First-principles data

tetragonal MgPtPd2 (P4/mmm); optPBE-vdW; lowest Γ-point phonon frequency excluding acoustic modes (imaginary reported as negative) 116.6 cm^-1
rhombohedral Cu3Mn (R-3m); GGA-PBEsol (remark: not the ground state); lowest Γ-point phonon frequency excluding acoustic modes (imaginary reported as negative) -35.55 cm^-1
rhombohedral Mg3BeS4 (R-3m); GGA-PBEsol; lowest Γ-point phonon frequency excluding acoustic modes (imaginary reported as negative) -158.1 cm^-1; mean clamped-ion dielectric constant 6.227; zero-frequency electronic refractive index (directional average) 2.495; extraordinary minus ordinary refractive index -0.026
monoclinic Sr2ZrSnO6 (C2/m); GGA-PBEsol; lowest Γ-point phonon frequency excluding acoustic modes (imaginary reported as negative) 73.79 cm^-1; mean clamped-ion dielectric constant 4.397; zero-frequency electronic refractive index (directional average) 2.097
antiperovskite La3InO (Pm-3m), P = 1.5 GPa; HSE; lowest Γ-point phonon frequency excluding acoustic modes (imaginary reported as negative) 91.38 cm^-1
tetragonal LiAgGa2Se4 (I-42m); GGA-PBEsol; lowest Γ-point phonon frequency excluding acoustic modes (imaginary reported as negative) 47.87 cm^-1
tetragonal W5Mo4 (I4/mmm), P = 5 GPa; r²SCAN; lowest Γ-point phonon frequency excluding acoustic modes (imaginary reported as negative) 123.0 cm^-1
orthorhombic NbAl (Cmcm); r²SCAN; lowest Γ-point phonon frequency excluding acoustic modes (imaginary reported as negative) 125.7 cm^-1
rhombohedral CsLaTl2I6 (R3); SevenNet-0 (machine-learned potential); lowest Γ-point phonon frequency excluding acoustic modes (imaginary reported as negative) 17.96 cm^-1
rhombohedral BaTiP2 (R-3m); r²SCAN; lowest Γ-point phonon frequency excluding acoustic modes (imaginary reported as negative) 107.4 cm^-1
cubic MgNbCu4 (F-43m); optPBE-vdW; lowest Γ-point phonon frequency excluding acoustic modes (imaginary reported as negative) 81.51 cm^-1
PtS (P42/m), -4.5% uniaxial strain along [110]; r²SCAN; lowest Γ-point phonon frequency excluding acoustic modes (imaginary reported as negative) 80.46 cm^-1
trigonal ordered Mg0.125Zn0.875O (P3m1), (0001) in-plane biaxial strain of -1.5%; r²SCAN; lowest Γ-point phonon frequency excluding acoustic modes (imaginary reported as negative) 88.39 cm^-1; mean clamped-ion dielectric constant 4.049; zero-frequency electronic refractive index (directional average) 2.012
K2Sn2PSb (P3m1), on the lattice of Rb2Sn2PSb; HSE; lowest Γ-point phonon frequency excluding acoustic modes (imaginary reported as negative) 29.00 cm^-1
tetragonal WPd3 (I4/mmm), P = 5 GPa; MACE-MPA-0 (machine-learned potential); lowest Γ-point phonon frequency excluding acoustic modes (imaginary reported as negative) 101.2 cm^-1
tetragonal Ag2CdI4 (P-42m); GGA-PBEsol; lowest Γ-point phonon frequency excluding acoustic modes (imaginary reported as negative) 29.01 cm^-1; mean clamped-ion dielectric constant 5.083; zero-frequency electronic refractive index (directional average) 2.255; extraordinary minus ordinary refractive index 0.004